Computed values

Co/Si-terminated CoSi(100) with one Si atom 4.4 Å below the surface replaced by Sc
functional: rev-vdW-DF2
height of Sc above the clean surface's top atoms: -4.33 Å
displacement of Sc from the lattice site: 0.07 Å
distance from Sc to the nearest Co: 2.46 Å
distance from Sc to the nearest Si: 2.73 Å
Bader charge of Sc: 1.29 e
largest displacement of a host atom: 0.23 Å